Simulation summary

compound & space group & case & functional & remark & result \\
\hline
SrCaZnP2 & Cmc21 & - & DD-r2SCANH with spin-orbit coupling & - & offset of the lowest direct gap above the band gap computed with DD-r²SCANH 0.67 eV \\
monoclinic Cr3ReB8 (1 0 -1) & #6 & no spin & DFT-r2SCAN & - & γ_surf 2.23 J/m² \\
monoclinic CaTc2Ge2 & #12 & - & DFT-r2SCAN & - & V/N 18.3 Å^3/atom \\
monoclinic lead(IV) sulfide (PbS2) & #3 & temperature: 300, bands: hse06, carriers: holes, doping: 19 & perturbation theory (r2SCAN) & - & electronic contribution to the dielectric constant as entered in AMSET 10.4 \\
cubic Zr3SnO8 & #215 & - & DFT-r2SCAN & - & phonon thermal conductivity κph in the direction where it is highest, from the Boltzmann equation with r2SCAN at 300 K 4.17 W/m·K \\
orthorhombic TiNb2Al & #40 & - & DFT-r2SCAN & the magnetic order is undecided & maximum local moment m_max 0.22 μ_B; μ_0M_s 0.08 T; absolute spin polarisation at the Fermi level 1 %; energy of the lowest non-ferromagnetic order relative to the ferromagnetic state 0.0 meV per magnetic atom \\
monoclinic AlReO4 & #12 & - & DFT-r2SCAN & - & compression modulus 264 GPa \\
rhombohedral BaCaPCl & #160 & - & DFT-r2SCAN & - & net magnetization 0.00 μ_B/atom \\
trigonal Al8C5S2 & #164 & temperature: 300 & r2SCAN+rVV10 & - & c-axis lattice thermal conductivity at 300 K from the Boltzmann transport equation with r2SCAN 2.65 W/m·K \\
monoclinic Sr2Pr3Nb3O14 & #5 & - & DFT-r2SCAN & - & mass density 5.76 g/cc; energy relative to competing phases 34 meV/atom \\
orthorhombic Cu3Mo2O9 & #62 & - & r2SCAN+U & - & calculated band gap 2.11 eV \\
orthorhombic In2AlAsP3H3 & #36 & - & HSEsol & - & formation energy from the elements -0.24 eV per atom \\